{"compound": "monolayer GeSe (SnS type)", "system": "+2% zigzag strain, transverse lattice parameter fixed, optimized from a polar starting geometry", "method": "r²SCAN+rVV10", "remark": "not checked against measurements", "2D stress along the armchair axis (positive if tensile) [N/m]": 0.40, "2D stress along the zigzag axis (positive if tensile) [N/m]": 0.89}